Calculated properties

LaMnFeIr2As12 in P-1 / r²SCAN (remark: doubtful: it includes the strain energy of another functional's geometry) / ΔE_mix vs. C2/m LaMn2Ir2As12 and C2/m LaFe2Ir2As12: -21.24 meV atom⁻¹